Simulation summary

We ran r2SCAN with HSE06 band edges on the phosphorus interstitial (P_i) in ordered Mg0.5Zn0.5O (Pmc2_1) (ordered alloy, at the chemical-potential limit that minimizes the defect formation energy, μ_P = -1.41 eV referenced to the element) (remark: a lower state may be missing; the host itself is unstable; the chemical potentials are unsure; an unsure finite-size correction; not checked against measurements) and found that its E_form at the VBM (q = +4) is -3.15 eV and its E_form at the VBM (q = +3) is -2.14 eV.

We ran LAK on r2SCAN geometries on R3m InGaZnO4 with Sc substituted for 6.25% of the Zn atoms (7.7×10²⁰ cm⁻³) (ordered uncharged dopants in a crystal with separate gallium and zinc layers, r2SCAN-optimized lattice of the undoped material, spin-orbit effects ignored) (remark: not checked against measurements) and found that its band velocity at the Fermi surface normalized to the undoped band's (corrected for the dopant array's band folding) is 0.99, its unfolded-band spectral weight at k_F is 99 %, its proportion of the band's wavefunction weight on Sc sites at E = E_F is 0.4 % and its site-projected band weight at the Fermi surface (replaced atom, before doping) is 0.5 %.